{"compound": "karelianite (V₂O₃)", "system": "under uniaxial strain of +2.4% in the [0001] direction", "method": "DFT-PBEsol", "remark": "doubtful", "strain-induced change in total energy [meV per atom]": 4.723, "uniaxial stress (tension positive) [GPa]": 6.836}
{"compound": "zinc-blende AlAs", "space_group": "No. 216", "system": "biaxial ε_∥ = +0.75%, (110) plane", "method": "GFN1-xTB (tight binding)", "strain-induced change in total energy [meV per atom]": 0.897, "average of the two in-plane principal stresses (tension taken as positive) [GPa]": 0.891}
{"compound": "ordered Ga₀.₈Al₀.₂P₀.₈As₀.₂", "space_group": "No. 44", "system": "biaxial ε_∥ = +1.6%, (010) plane", "method": "DFT-PBEsol", "strain-induced change in total energy [meV per atom]": 5.702, "average of the two in-plane principal stresses (tension taken as positive) [GPa]": 2.715}
{"compound": "AlCuIr₂", "space_group": "No. 123", "method": "AM05", "calculated band-gap energy [eV]": 0.00}
{"compound": "Rb2TeO2F4", "space_group": "I4/m", "system": "-2.4% uniaxial strain along [001]", "method": "DFT (r2SCAN)", "volume [Å^3/atom]": 18.9}
{"compound": "Li₄OI₂", "space_group": "No. 139", "method": "SevenNet-0 (machine-learned potential)", "volume [Å^3/atom]": 19.9}
{"compound": "stibnite-type Bi₂S₃", "system": "+1.2% shear, axes [010] and [100]", "method": "HSE06+D3", "strain-induced change in total energy [meV per atom]": 0.063, "σ_shear [GPa]": 0.048}
{"compound": "ordered Sc₀.₄In₀.₂Al₀.₄N", "space_group": "No. 160", "method": "DFT (LDA)", "remark": "doubtful: it includes the strain energy of another functional's geometry", "enthalpy of formation [eV per atom]": -1.51}
{"compound": "Sr₂GeSe₃", "space_group": "No. 164", "method": "DFT-PBEsol", "elastic constant C13 [GPa]": 37.98, "elastic constant C33 [GPa]": 81.28, "elastic constant C44 [GPa]": 43.82, "Poisson's ratio (Voigt–Reuss–Hill average)": 0.248, "longitudinal wave speed c_L in a polycrystal [km/s]": 4.311, "shear sound speed (polycrystalline) [km/s]": 2.495}
{"compound": "Ga₃PSb₂", "space_group": "No. 156", "system": "+3% shear, axes [0001] and [11-20]", "method": "hybrid DFT (HSE06)", "strain-induced change in total energy [meV per atom]": 2.554, "σ_shear [GPa]": 1.049}
{"compound": "PtPd₅Zr₂Sc₄", "space_group": "No. 12", "method": "WC", "remark": "doubtful: it includes the strain energy of another functional's geometry", "mixing energy relative to Sc₂ZrPt₃ and Sc₂ZrPd₃ in the Immm structure [meV per atom]": 1.432}
{"compound": "YGa6AlN8", "space_group": "P-42m", "method": "PET-OMAD-S (machine-learned potential)", "Hill shear modulus [GPa]": 71.07, "E_VRH [GPa]": 187.0, "elastic constant C11 [GPa]": 236.4, "elastic constant C12 [GPa]": 133.9, "elastic constant C13 [GPa]": 138.1, "elastic constant C33 [GPa]": 225.5}